Simulation summary

An O atom (bonded to 2 Ga and 1 Zn; 2.51 Å from the defect) at interstitial H (charge -1; as a hydroxyl; nearest metals Ga at 2.5 Å, Ga at 2.7 Å, In at 2.7 Å, Ga at 3.3 Å and Zn at 3.3 Å) in InGaZnO4 (amorphous, low density, 5.24 g/cm³) was studied in HSE06 on r2SCAN geometries (remark: such values missed their lab check; a learned potential made the glass; metals trap two of the electrons, and in HSE06 such forms are almost never as stable as charge +1; includes a lasting rearrangement of the glass), where its quadrupole coupling C_Q of ¹⁷O equals 6.55 MHz.